formula, space group, theory, result
ordered Ta₀.₅Nb₀.₅C, R3̄m, r2SCAN, logarithmic average phonon frequency ω_log in r2SCAN 22.9 meV; London magnetic penetration depth of the defect-free crystal from r2SCAN 38 nm; ξ_clean (r²SCAN) 45 nm; Fermi-surface variation of the superconducting energy gap Δ calculated with r2SCAN 28 %; λ_ep⟨(ħω)²⟩ with the r²SCAN functional 1257 meV²
Sr₂Ir₅B₄, Fmmm, r2SCAN, logarithmic average phonon frequency ω_log in r2SCAN 24.9 meV; London magnetic penetration depth of the defect-free crystal from r2SCAN 74 nm; ξ_clean (r²SCAN) 46 nm; Fermi-surface variation of the superconducting energy gap Δ calculated with r2SCAN 82 %; λ_ep⟨(ħω)²⟩ with the r²SCAN functional 1105 meV²
Ba2Pt, R-3m, r2SCAN, logarithmic average phonon frequency ω_log in r2SCAN 6.5 meV; λ_ep⟨(ħω)²⟩ with the r²SCAN functional 8 meV²
ThIrSi, P6₃/mmc, r2SCAN, logarithmic average phonon frequency ω_log in r2SCAN 5.8 meV; London magnetic penetration depth of the defect-free crystal from r2SCAN 85 nm; ξ_clean (r²SCAN) 9 nm; Fermi-surface variation of the superconducting energy gap Δ calculated with r2SCAN 50 %; λ_ep⟨(ħω)²⟩ with the r²SCAN functional 260 meV²
Ba3SrPb3Si, Imm2, r2SCAN, logarithmic average phonon frequency ω_log in r2SCAN 8.3 meV; λ_ep⟨(ħω)²⟩ 26 meV²
Sc4Se3S, R-3m, r2SCAN, logarithmic average phonon frequency ω_log in r2SCAN 14.6 meV; London magnetic penetration depth of the defect-free crystal from r2SCAN 68 nm; ξ_clean (r²SCAN) 125 nm; Fermi-surface variation of the superconducting energy gap Δ calculated with r2SCAN 58 %; λ_ep⟨(ħω)²⟩ with the r²SCAN functional 198 meV²
Li₂PdAs, F4̄3m, r2SCAN, logarithmic average phonon frequency ω_log in r2SCAN 10.6 meV; London magnetic penetration depth of the defect-free crystal from r2SCAN 45 nm; ξ_clean (r²SCAN) 146 nm; Fermi-surface variation of the superconducting energy gap Δ calculated with r2SCAN 28 %; λ_ep⟨(ħω)²⟩ with the r²SCAN functional 215 meV²
ErTa₄C₅, R3̄m, r2SCAN, logarithmic average phonon frequency ω_log in r2SCAN 20.2 meV; London magnetic penetration depth of the defect-free crystal from r2SCAN 52 nm; ξ_clean (r²SCAN) 50 nm; Fermi-surface variation of the superconducting energy gap Δ calculated with r2SCAN 40 %; λ_ep⟨(ħω)²⟩ with the r²SCAN functional 1191 meV²; pair-breaking current density in the absence of defects 74 MA/cm²
Li4Be2GeSi, P-6m2, r2SCAN, logarithmic average phonon frequency ω_log in r2SCAN 40.7 meV; λ_ep⟨(ħω)²⟩ with the r²SCAN functional 609 meV²
PtTl2, I4/mcm, r2SCAN, logarithmic average phonon frequency ω_log in r2SCAN 5.6 meV; London magnetic penetration depth of the defect-free crystal from r2SCAN 53 nm; ξ_clean (r²SCAN) 255 nm; Fermi-surface variation of the superconducting energy gap Δ calculated with r2SCAN 32 %; λ_ep⟨(ħω)²⟩ with the r²SCAN functional 34 meV²
YScB₄C₄, P4/m, r2SCAN, logarithmic average phonon frequency ω_log in r2SCAN 35.0 meV; London magnetic penetration depth of the defect-free crystal from r2SCAN 52 nm; ξ_clean (r²SCAN) 238 nm; Fermi-surface variation of the superconducting energy gap Δ calculated with r2SCAN 58 %; λ_ep⟨(ħω)²⟩ with the r²SCAN functional 1248 meV²
TiNb₄Cu, P4/nmm, r2SCAN, logarithmic average phonon frequency ω_log in r2SCAN 13.3 meV; London magnetic penetration depth of the defect-free crystal from r2SCAN 52 nm; ξ_clean (r²SCAN) 18 nm; Fermi-surface variation of the superconducting energy gap Δ calculated with r2SCAN 32 %; λ_ep⟨(ħω)²⟩ with the r²SCAN functional 339 meV²; superconducting thermodynamic critical field B_c at T = 0 K 247 mT
Zr3NiIr2Bi3, Imm2, r2SCAN, logarithmic average phonon frequency ω_log in r2SCAN 13.7 meV; London magnetic penetration depth of the defect-free crystal from r2SCAN 115 nm; ξ_clean (r²SCAN) 1382 nm; λ_ep⟨(ħω)²⟩ with the r²SCAN functional 101 meV²
ordered Ba₀.₅Sr₀.₅, Pm3̄m, r2SCAN, logarithmic average phonon frequency ω_log in r2SCAN 4.5 meV; λ_ep⟨(ħω)²⟩ with the r²SCAN functional 8 meV²
DyPt₂Be₃, P6/mmm, r2SCAN, logarithmic average phonon frequency ω_log in r2SCAN 16.6 meV; London magnetic penetration depth of the defect-free crystal from r2SCAN 42 nm; ξ_clean (r²SCAN) 273 nm; Fermi-surface variation of the superconducting energy gap Δ calculated with r2SCAN 92 %; λ_ep⟨(ħω)²⟩ with the r²SCAN functional 413 meV²
Y₂Zr₂TcH₆, I4/mmm, r2SCAN, logarithmic average phonon frequency ω_log in r2SCAN 28.3 meV; λ_ep⟨(ħω)²⟩ with the r²SCAN functional 911 meV²
YIr₂Si₂, P4/nmm, r2SCAN, logarithmic average phonon frequency ω_log in r2SCAN 13.3 meV; clean-limit London penetration depth 60 nm; ξ_clean (r²SCAN) 229 nm; Fermi-surface variation of the superconducting energy gap Δ calculated with r2SCAN 42 %; λ_ep⟨(ħω)²⟩ with the r²SCAN functional 254 meV²
ScCuCd, P6̄2m, r2SCAN, logarithmic average phonon frequency ω_log in r2SCAN 11.9 meV; London magnetic penetration depth of the defect-free crystal from r2SCAN 56 nm; ξ_clean (r²SCAN) 627 nm; λ_ep⟨(ħω)²⟩ with the r²SCAN functional 119 meV²; superconducting thermodynamic critical field B_c at T = 0 K 7 mT
TiNb₂, C2/m, r2SCAN, logarithmic average phonon frequency ω_log in r2SCAN 14.6 meV; London magnetic penetration depth of the defect-free crystal from r2SCAN 65 nm; ξ_clean (r²SCAN) 14 nm; Fermi-surface variation of the superconducting energy gap Δ calculated with r2SCAN 22 %; λ_ep⟨(ħω)²⟩ with the r²SCAN functional 328 meV²
Sc6TlPbC2, Fm-3m, r2SCAN, logarithmic average phonon frequency ω_log in r2SCAN 30.3 meV; λ_ep⟨(ħω)²⟩ 179 meV²
Zr₃TcOs₂, Immm, r2SCAN, logarithmic average phonon frequency ω_log in r2SCAN 18.6 meV; λ_ep⟨(ħω)²⟩ 55 meV²
ZrBeB, P6₃/mmc, r2SCAN, logarithmic average phonon frequency ω_log in r2SCAN 36.2 meV; London magnetic penetration depth of the defect-free crystal from r2SCAN 42 nm; ξ_clean (r²SCAN) 480 nm; Fermi-surface variation of the superconducting energy gap Δ calculated with r2SCAN 43 %; λ_ep⟨(ħω)²⟩ with the r²SCAN functional 944 meV²
MoSi2-type Zr₂Pd, I4/mmm, r2SCAN, logarithmic average phonon frequency ω_log in r2SCAN 11.5 meV; London magnetic penetration depth of the defect-free crystal from r2SCAN 51 nm; ξ_clean (r²SCAN) 1665 nm; λ_ep⟨(ħω)²⟩ with the r²SCAN functional 86 meV²
RhBe₆, P6̄m2, r2SCAN, logarithmic average phonon frequency ω_log in r2SCAN 39.7 meV; clean-limit London penetration depth 56 nm; ξ_clean (r²SCAN) 2577 nm; λ_ep⟨(ħω)²⟩ with the r²SCAN functional 946 meV²